First-principles data

1. AlCu (C2/m): rVV10 DOS within ~0.2 eV of E_F 0.334 states/eV per atom
2. CuO, (101) film, about 8 Å thick: DFT-LDA DOS within ~0.2 eV of E_F 0.673 states/eV per atom